Calculations on Pt4Cu5 (I4/mmm) with WC yield a D(E) averaged from about 0.2 eV below to about 0.2 eV above EF of 0.736 states/eV per atom.